Calculated properties

Within HSE12s+SOC, ordered ZrSe1.2Te0.8 [#164] (+0.5% biaxial strain in the (0001) plane) is found to have a density of states within about 0.4 eV of the Fermi energy of 0.193 states/eV per atom.
Within DFT (PBEsol), Ba2SrRu3O9 [#166] (at 3 GPa) is found to have a density of states within about 0.4 eV of the Fermi energy of 0.582 states/eV per atom.
Cu7Fe [#139] was studied in DFT (PBEsol), where its density of states within about 0.4 eV of the Fermi energy equals 0.678 states/eV per atom and its max. atomic spin moment ms equals 2.573 Bohr magnetons.
Within DFT (PBEsol), Ca4Ni4Si3Ge [R3] is found to have a density of states within about 0.4 eV of the Fermi energy of 0.389 states/eV per atom.
Li7Nb12O24 [P-1] was studied in DFT (PBEsol), where its density of states within about 0.4 eV of the Fermi energy equals 0.418 states/eV per atom, its Hill-averaged shear modulus GH equals 66.55 GPa, its Hill-averaged Young's modulus equals 168.4 GPa, its νH equals 0.265, its longitudinal wave velocity of the polycrystalline aggregate equals 6.127 km s⁻¹ and its transverse wave speed cT in a polycrystalline solid equals 3.464 km s⁻¹.
Within HSE06 hybrid DFT, Ba2CoNi3P8 [#115] is found to have a density of states within about 0.4 eV of the Fermi energy of 0.316 states/eV per atom.
Within r2SCAN-L, Hf2Ta2S5Se3 [#156] (at 6 GPa) is found to have a density of states within about 0.4 eV of the Fermi energy of 0.329 states/eV per atom.
Mn2Ni3AlS8 [R-3m] was studied in HSE06 hybrid DFT, where its density of states within about 0.4 eV of the Fermi energy equals 0.295 states/eV per atom, its spin polarisation near the Fermi level equals -64.31 % and its max. atomic spin moment ms equals 4.351 Bohr magnetons.
FeSn2 [#70] was studied in DFT (PBEsol), where its density of states within about 0.4 eV of the Fermi energy equals 0.741 states/eV per atom, its spin polarisation near the Fermi level equals -26.13 % and its max. atomic spin moment ms equals 1.737 Bohr magnetons. Experiment gives FeSn2 (C16 (CuAl2 type), I4/mcm) an ordered moment of 1.64 μB (for Fe, 5 K).
B7NSb6 [#119] was studied in r2SCAN+D3(BJ), where its density of states within about 0.4 eV of the Fermi energy equals 0.060 states/eV per atom.
Ta2NbW5 [Cmmm] was studied in DFT (PBEsol), where its density of states within about 0.4 eV of the Fermi energy equals 0.519 states/eV per atom, its Hill-averaged shear modulus GH equals 116.6 GPa, its Hill-averaged Young's modulus equals 306.8 GPa, its max. Γ phonon freq. (computed cell) equals 268.5 cm-1, its E − E(I4/mmm ordering) equals 6.156 meV per atom and its νH equals 0.315.
Within DFT (PBEsol), FeCoB2 [#38] is found to have a density of states within about 0.4 eV of the Fermi energy of 0.750 states/eV per atom, a spin polarisation near the Fermi level of -16.64 % and a max. atomic spin moment ms of 0.795 Bohr magnetons.
Ba2CaCu2Tl2O8 [I4/mmm] was studied in MS-PBEl, where its density of states within about 0.4 eV of the Fermi energy equals 0.139 states/eV per atom.
Within r2SCAN meta-GGA, Au7In2Ga2 [#12] (-1% biaxial strain in the (001) plane) is found to have a density of states within about 0.4 eV of the Fermi energy of 0.278 states/eV per atom.
Fe2Pd9Bi [#139] (at 7.5 GPa) was studied in r2SCAN meta-GGA (remark: not the ground state), where its density of states within about 0.4 eV of the Fermi energy equals 0.617 states/eV per atom, its spin polarisation near the Fermi level equals -40.98 % and its max. atomic spin moment ms equals 3.600 Bohr magnetons.
Within DFT (PBEsol), tetragonal Sr3Ru2O7 (+2% biaxial strain in the (110) plane, other dimensions held) is found to have a density of states within about 0.4 eV of the Fermi energy of 0.463 states/eV per atom, a spin polarisation near the Fermi level of -17.03 %, a max. atomic spin moment ms of 1.058 Bohr magnetons, an E(ε) − E(0) of 10.52 meV per atom and a mean in-plane stress σ∥ (positive = tensile) of 6.293 GPa.
Au9CuAg2 [Cmmm] was studied in BLYP, where its density of states within about 0.4 eV of the Fermi energy equals 0.266 states/eV per atom.
Within r2SCAN+D3(BJ), Y5O7 [C2/m] is found to have a density of states within about 0.4 eV of the Fermi energy of 0.123 states/eV per atom.
Within r2SCAN meta-GGA, BaCaRu2O6 [#31] is found to have a density of states within about 0.4 eV of the Fermi energy of 0.819 states/eV per atom.
TiV2AlC2 [P63/mmc] was studied in HSE06 hybrid DFT, where its density of states within about 0.4 eV of the Fermi energy equals 0.289 states/eV per atom, its Hill-averaged shear modulus GH equals 155.6 GPa, its Hill-averaged Young's modulus equals 375.0 GPa, its stiffness matrix element C11 equals 420.5 GPa, its stiffness matrix element C12 equals 104.4 GPa and its stiffness matrix element C13 equals 121.4 GPa.
Within DFT (PBEsol), Be8HfZr3 [Fmmm] is found to have a density of states within about 0.4 eV of the Fermi energy of 0.676 states/eV per atom.
Within rev-vdW-DF2, NbPt3S8 [#164] (+3.6% biaxial strain in the (0001) plane) is found to have a density of states within about 0.4 eV of the Fermi energy of 0.279 states/eV per atom, an E(ε) − E(0) of 28.09 meV per atom and a mean in-plane stress σ∥ (positive = tensile) of 6.645 GPa.
Within HSE06+D3(BJ), TaSe5 [#63] (at 3 GPa) is found to have a density of states within about 0.4 eV of the Fermi energy of 0.265 states/eV per atom.
Within AM05, Hf3Ru2Ni [#139] (I4/mmm order with 67% unlike pairs) is found to have a density of states within about 0.4 eV of the Fermi energy of 0.649 states/eV per atom.
Within HSE06 hybrid DFT, Sc8C4S2TeSe [Imm2] is found to have a density of states within about 0.4 eV of the Fermi energy of 0.102 states/eV per atom.
Within r2SCAN+SOC, ZrTiVN4 [#36] is found to have a density of states within about 0.4 eV of the Fermi energy of 0.292 states/eV per atom.
AgGe2Te3 [#15] (-1% biaxial strain in the (010) plane) was studied in DFT-LDA, where its density of states within about 0.4 eV of the Fermi energy equals 0.441 states/eV per atom.
Ag12Sn3Au [#42] was studied in AM05 (remark: doubtful: the average over energy may be far from the value at the Fermi level itself, and can even change the other way), where its density of states within about 0.4 eV of the Fermi energy equals 0.291 states/eV per atom.
Within SOGGA11, TaAg3Al2 [P63/mmc] is found to have a density of states within about 0.4 eV of the Fermi energy of 0.455 states/eV per atom.
InAu2Al2P5 [#20] (on the lattice of InGa2Al2P5) was studied in DFT (PBEsol), where its density of states within about 0.4 eV of the Fermi energy equals 0.399 states/eV per atom.
Ge2Si7C3 [#8] was studied in r2SCAN meta-GGA, where its density of states within about 0.4 eV of the Fermi energy equals 0.097 states/eV per atom.
TiAu4 [#62] was studied in DFT (PBEsol), where its density of states within about 0.4 eV of the Fermi energy equals 0.436 states/eV per atom and its energy per atom referenced to the I4/m structure equals 4.50 meV per atom.